r²SCAN+rVV10 run on Se12 Te17 (P1) finished: electron effective mass m_n* (density of states) = 2.3 m0, conduction band effective density of states N_c at 300 K = 9e+19 per cm³, energy distance from the lowest conduction band to the next = 0.11 eV, hole eff. mass = 1.2 m0, DOS effective mass m*_DOS (holes) = 2.3 m0, N_V (300 K) = 9e+19 per cm³
r²SCAN+rVV10 run on Cd1 Cl2 Cs2 F2 (I4/mmm) finished: electron effective mass m_n* (density of states) = 0.50 m0, conduction band effective density of states N_c at 300 K = 8.9e+18 per cm³, energy distance from the lowest conduction band to the next = 2.48 eV, hole eff. mass = 3.8 m0, DOS effective mass m*_DOS (holes) = 5.6 m0, N_V (300 K) = 3.4e+20 per cm³
r²SCAN+rVV10 run on Bi1 Br6 K1 Tl2 (R3) finished: electron effective mass m_n* (density of states) = 1.4 m0, conduction band effective density of states N_c at 300 K = 4.1e+19 per cm³, energy distance from the lowest conduction band to the next = 0.45 eV, hole eff. mass = 3.7 m0, DOS effective mass m*_DOS (holes) = 3.6 m0, N_V (300 K) = 1.7e+20 per cm³
r²SCAN+U run on Al2 Na1 O6 W1 (C2/c) finished: electron effective mass m_n* (density of states) = 9.6 m0, conduction band effective density of states N_c at 300 K = 7.5e+20 per cm³, energy separation to the next conduction band of the same spin = 0.01 eV, hole eff. mass = 20 m0, DOS effective mass m*_DOS (holes) = 11 m0, N_V (300 K) = 9.7e+20 per cm³